Calculated properties

gaseous Ru(PF3)5 (name: pentakis(trifluorophosphine)ruthenium) was studied in ωB97X-D3(BJ), where its center-to-ligand d_min(Ru–P) equals 2.200 angstrom, its center-to-ligand d_max(Ru–P) equals 2.215 angstrom, its minimum bond angle θ(P–Ru–P) equals 90 deg and its widest angle at ruthenium between two Ru–P bonds equals 180 deg.
Within transition-state theory with Eckart tunneling on r2SCAN-D4//ωB97X-D3(BJ), the gas-phase ligand exchange TaHCl4 + SiH4 → TaH2Cl3 + SiH3Cl (remark: not checked against measurements) is found to have a log₁₀ of the rate coefficient in cm³ molecule⁻¹ s⁻¹ at 100 °C in the high-pressure limit of -26.4, a log₁₀ of the rate coefficient in cm³ molecule⁻¹ s⁻¹ at 200 °C in the high-pressure limit of -23.7, a log₁₀ of the rate coefficient in cm³ molecule⁻¹ s⁻¹ at 300 °C in the high-pressure limit of -21.9 and a log₁₀ of the rate coefficient in cm³ molecule⁻¹ s⁻¹ at 400 °C in the high-pressure limit of -20.6.
Within rev-vdW-DF2, Co in place of one Ru atom 4.4 Å below the Ru(10-11) surface (remark: this method missed its lab check on pure metals; a lower magnetic state may have been missed) is found to have a Co-for-Ru replacement energy (reference states: ferromagnetic solid for Co, elemental solid for Ru) of 0.37 eV.
Within ωB97M-V//r2SCAN+rVV10, the ligand transfer F* + TiCl4 → Cl* + TiFCl3, which hands Cl to a top Al atom (originally bonded to 5 F) on amorphous AlF3 (1.39 nm² cell) (remark: not checked against measurements; one site of one small amorphous model) is found to have a ΔE_ads before reaction (negative if bound) of -0.80 eV, a reaction energy at infinite separation of both reactants and products of 0.06 eV, an energy of the adsorbed product state with respect to the separated reactants of -0.99 eV and a product desorption energy of 1.04 eV.
a •N≡Si2Al dangling bond with an added F, near the interface of Si3N4 on polar-face Al0.25Ga0.75N (1.1 Å into the amorphous Si3N4 from interface 1, the metal face, (0001), of Al0.25Ga0.75N against Si3N4) was studied in HSE06 (remark: one site in one model; a lower structure may be missing; the passivant doesn't stay bonded at the defect; the defect moves or rebonds away from this site; a nearby site is lower; a lower state of another sort isn't counted; this method missed its lab check), where its trap energy E_T − E_V for the 0/-1 transition, with respect to the Al0.25Ga0.75N valence band equals 1.07 eV.
Copper diffusing by the vacancy mechanism in titanium monosilicide (TiSi) (Pnma) (on Ti's site, paired with a vacancy of Ti, axes b < c < a) was studied in PBEsol on r2SCAN geometries (remark: not checked against measurements; activation energies built on it missed their lab check), where its migration barrier E_m (∥ [010]) equals 3.16 eV, its upper bound on the barrier to 3D long-range migration, E_m equals 3.67 eV and its maximum saddle-point energy of the dopant-moving jumps, with the lowest dopant–vacancy pair as zero equals 1.22 eV.
Within r²SCAN, GeTe (R3m) (polar rhombohedral structure, in shear on (10-11) along [-12-10], other stresses relaxed) is found to have a deformation energy (5.7% strain in shear) of 10.6 meV atom⁻¹.
Vacancy-mediated vanadium diffusion on the tantalum sublattice in bcc tantalum (path: the lowest for long-range travel) was studied in r²SCAN (remark: a rival form or path lies close; the same calculation in PBEsol missed its lab check), where its activation volume for migration (positive when the barrier increases with pressure) equals 1.8 Å3, its rate of change of the diffusion barrier with equibiaxial tensile strain in the (110) plane, lowest value over orientations equals -37 meV/%, its biaxial strain sensitivity of the activation energy for migration, (110) plane, tension positive, signed maximum over orientations equals -7 meV/% and its dE_m/dε (uniaxial stress ∥ [100], tensile ε > 0) equals -6 meV/%.
Within r2SCAN+rVV10, the band of the Si-O stretch of OH bonded to Si (the lower in wavenumber of 2 such; 11 modes per cell) on 4H-SiC(0001), with one OH on each top Si atom (1.0 nm² cell) (remark: an idealized termination) is found to have a minimum harmonic wavenumber among the band's modes of 839 1/cm and a ν̃_harm of the band's highest-wavenumber component of 868 1/cm.
Within r2SCAN molecular dynamics, the recoil ejection of SiCl from the surface of OH/H-terminated Si(100)-(2×1) (one of each per dimer, all OH on the same side of the row) after replacement of 0.8 OH per nm² by Cl (kick along the outward normal to the group SiCl as a whole, which has 3 Si-Si bonds to the surface and whose Si lies 2.10 Å below the highest atom, 1.18 nm² cell at 0 K) (remark: not checked against measurements) is found to have an estimated outward kinetic energy E_k retained by SiCl after ejection by a recoil of 10.16 eV of 0.35 eV and an estimated outward kinetic energy E_k retained by SiCl after ejection by a recoil of 11.56 eV of 2.45 eV.
An O atom (bonded to 1 H at 0.97 Å and 2 Al at 1.78 to 2.04 Å; 0.0 Å from the defect's centre; 1.7 Å into the amorphous Al2O3 from the interface) at an O dangling bond (backed by one Al) (charge -1; 1.7 Å into the amorphous Al2O3 from the interface) in a stack of a-Al2O3-coated WSe2 monolayer was studied in PBEsol ΔSCF on HSE06+D3(BJ) geometries (remark: atoms' shifts narrowly missed their lab check; one small model of the interface; includes a wider rearrangement of the stack; a bond of the stack has broken; the defect has rebonded away from its first site), where its O 1s chemical shift relative to the same atom in the absence of the defect equals 0.32 eV, its O 1s chemical shift due to initial-state effects, relative to the same atom in the defect-free system equals 0.01 eV and its O 1s chemical shift due to final-state effects, relative to the same atom in the defect-free system equals 0.31 eV.
The ligand transfer O* + Hhfac → O-H* + hfac*, which hands hfac to a top Ti atom (originally bonded to 5 O) on clean TiO2(110) (rutile) (1.15 nm² cell) was studied in r2SCAN+rVV10 (remark: sensitive to the slab's thickness), where its length of the O–Ti bond formed in the reaction, in the product geometry equals 1.96 angstrom and its length of the H–O bond formed in the reaction, in the product geometry equals 1.00 angstrom.
A pair made of a scandium dopant on a hafnium site and a tantalum dopant on a hafnium site in ferroelectric orthorhombic hafnium oxide (charge -1, spin 1/2, about C1 symmetry, nucleus: Hf with 7 O at 2.04 to 2.23 Å, 3.45 Å from the atom with the most spin) was studied in HSE06 (remark: hardly checked against measurements for such a metal; the electron may be partly the host's own; the isotropic part lacks core polarization), where its smallest-magnitude principal value of the ¹⁷⁷Hf hyperfine tensor equals 16.9 MHz, its hafnium-177 hyperfine interaction tensor eigenvalue with the middle absolute value equals 17.8 MHz and its largest-magnitude principal value of the ¹⁷⁷Hf hyperfine tensor equals 18.2 MHz.
An O atom (bonded to 3 In and 1 Ga at 1.85 to 2.40 Å) in amorphous ternary oxide containing indium and gallium in a mole ratio of 2 to 1 (defect-free, quenched sample 6) was studied in HSE06 on r2SCAN geometries (remark: such values missed their lab check; a learned potential made the glass), where its C_Q (e²qQ/h) of ¹⁷O equals 2.34 MHz.
An H atom (neighbours Zn at 1.71 Å (which has 3 O), In at 1.96 Å (5 O); nearest O at 2.69 and 2.70 Å) at an O vacancy holding one H (charge -1; as H on metal; the missing O was bonded to 2 In and 2 Zn; nearest metals Zn at 1.9 Å, In at 2.1 Å, In at 2.3 Å, Zn at 2.7 Å and Zn at 3.2 Å) in amorphous ternary oxide containing indium and zinc in a mole ratio of 1 to 2 was studied in LAK on r2SCAN geometries (remark: such values missed their lab check, which had only other elements; a learned potential made the glass; it may ionize in a larger cell; metals trap two of the electrons, and in HSE06 such forms are almost never as stable as charge +1), where its electric quadrupole coupling constant C_Q of the ²H nucleus equals 0.068 MHz and its EFG asymmetry parameter η equals 0.06.
The reaction Si-O + HCl → Si-Cl + H-O of one molecule with one Si-O bond in densified a-SiO2 (at one 1.63 Å bond picked as typical, with the attacked Si bonded to 4 O, and the leaving O to 2 Si at an angle of 124° to the bond) was studied in transition-state theory on r2SCAN+rVV10 (remark: not checked against measurements; the glass is a bond-switching model; the attacked bond doesn't fully break; no tunnelling or back reaction), where its lg A at 25 °C (prefactor A in s⁻¹, incl. ZPVE contribution) equals 12.8, its log₁₀ k (k in s⁻¹, from the reactant complex, 400 °C) equals 5.9, its log₁₀ k_eff (effective rate per bond in s⁻¹, equilibrium with 1 bar gas, 400 °C) equals -12.4, its lg A at 400 °C (prefactor A in s⁻¹, incl. ZPVE contribution) equals 12.7, its log₁₀ k (k in s⁻¹, from the reactant complex, 900 °C) equals 8.7 and its log₁₀ k_eff (effective rate per bond in s⁻¹, equilibrium with 1 bar gas, 900 °C) equals -5.0.